Formula; Symmetry; System; Method; Remark; Result; experiment
TiCo5; Cmmm; -; r2SCAN; -; magnetization M 1.15 μB/atom; -
CaC5H2O4N2·H2O; P21/c; -; diffusion Monte Carlo on cohesion (with LDA's fixed nodes, against r²SCAN); -; ΔE_coh (DMC − DFT) -0.09 eV per atom; -
BaPd2In; Pmmn, orthorhombic; -; r²SCAN, harmonic; -; "r2SCAN-calculated lowest optical vibrational frequency at Γ (minus sign for imaginary modes) 54 1/cm; r2SCAN wavenumber of the highest optical mode at Γ excluding the non-analytical term 199 1/cm; ω_min at cell-doubling q-points (r2SCAN, negative if imaginary) 23 1/cm; largest imaginary phonon frequency (r2SCAN, given as negative, 0 if none) 0 1/cm; upper limit of the r2SCAN phonon spectrum 199 1/cm; average phonon frequency ⟨ω⟩ calculated with r2SCAN 103 1/cm"; -
Ca(N3)2; Fddd, orthorhombic; (021)-oriented surface; r2SCAN; -; specific surface energy 0.33 J/m2; -
CsMgI3; P63/mmc; -; r2SCAN; -; enthalpy of formation -1.48 eV per atom; -
CaAl2Ge2O8; P-3, trigonal; -; r2SCAN; -; magnetization M 0.00 μB/atom; -
TlSe-type InGaTe2; -; -; r²SCAN+rVV10; -; bulk modulus 25 GPa; -
CdAl4As4S; R3m, rhombohedral; -; HSE06; -; theoretical E_gap 2.24 eV; -
P2-type NaCoO2; -; -; HSE06; -; theoretical E_gap 4.04 eV; -
α'-Sr2SiO4; Pnma, orthorhombic; -; diffusion Monte Carlo on cohesion (with LDA's fixed nodes); -; cohesive energy E_coh from diffusion quantum Monte Carlo 6.028 eV per atom; -
InAlO3; P63/mmc, hexagonal; gap: G0W0, wavelength: 589, thickness: 500; r²SCAN with independent particles and G0W0's gap, at long wavelengths; -; "index of refraction n(λ → ∞) at the independent-particle level 1.80; Δn(ω→0) in the IPA 0.043"; -
B31 NiSi; -; (001)-oriented surface, non-spin-polarized; r2SCAN; -; workfunction 4.51 eV; NiSi (Pnma): work function = 4.84 eV (approximate value)
CaAg2Ge2; I4/mmm; -; the RPA on formation and cohesion (on r²SCAN's orbitals); -; "cohesive energy in the random-phase approximation 3.20 eV per atom; RPA formation energy -0.24 eV per atom"; -
BaDy2NiO5; Pnma, orthorhombic; -; r²SCAN+U; -; enthalpy of formation -3.17 eV per atom; -
NiPdSn2; P-3m1; double counting: fixed, bands: r2scan, kelvin: 600; r²SCAN+DMFT at 600 K with a fixed double counting; -; magnetic-ion contribution to the states at the poorer edge of the DMFT gap (0 if there is no gap or a wide band sets it) 0.00 %; -
Ba2GaGe; Amm2, orthorhombic; -; r2SCAN; -; enthalpy of formation -0.59 eV per atom; -
Pb3Zr2TiO9; P3m1, trigonal; (01-11)-oriented surface; r2SCAN; perhaps lowered by a distortion; specific surface energy 0.99 J/m2; -
MgFeCr4O8; F-43m, cubic; -; r²SCAN+U; the magnetic order is undecided; "maximum local magnetic moment 3.31 Bohr magnetons; μ_0M_s 0.16 T"; -
SbSe; P-3m1, trigonal; (0001)-oriented surface; r²SCAN+rVV10; -; specific surface energy 0.16 J/m2; -
Ba3Sb2O6; P-1, triclinic; -; diffusion Monte Carlo on cohesion (with LDA's fixed nodes); -; cohesive energy E_coh from diffusion quantum Monte Carlo 4.86 eV per atom; -
Fe5Co24; I-43m, cubic; (110)-oriented surface; r2SCAN; -; specific surface energy 2.42 J/m2; -
ZnBeSi2N4; I-4, tetragonal; -; the RPA on formation and cohesion (on r²SCAN's orbitals); -; "RPA formation energy -1.09 eV per atom; cohesive energy in the random-phase approximation 5.13 eV per atom"; -
Cu2Mn3O8; C2/m, monoclinic; -; r2SCAN; -; "maximum local magnetic moment 2.50 Bohr magnetons; μ_0M_s 0.00 T; ferromagnetic stabilization energy relative to the lowest competing magnetic order -2 meV per magnetic atom"; -
Cu2CrTe3; C2/m; -; r2SCAN; -; "G 22 GPa; Young's modulus 56 GPa"; -